Computed values

1. molecular N2 interstitial defect in a-InGaZnO4 cooled at a rate of 270 K ps⁻¹, EC − EF = 0 eV, reference: N2(g): HSE06 (relaxed in HSE06) (remark: a learned potential made the glass; not checked against measurements; without dispersion) standard deviation of the energy of formation at charge 0 across sites neighbouring voids 0.34 eV